Calculated properties

PBEsol predicts that a free-standing 2D crystal of rhombohedral graphite (C) (R-3m) (2 ML) (remark: doubtful: it includes the strain energy of another functional's geometry) has a cleavage energy E_cl of 0.0 J/m².

PET-OMAD-S+D3(BJ) (machine-learned potential) gives TiSi3C4 (P3m1) a modulus of rigidity (Hill average) of 110.2 GPa, a polycrystalline Young's modulus (Hill) of 279.7 GPa, an elastic modulus C11 of 402.7 GPa, an elastic modulus C12 of 109.9 GPa, an elastic modulus C13 of 92.20 GPa and an elastic modulus C33 of 419.6 GPa.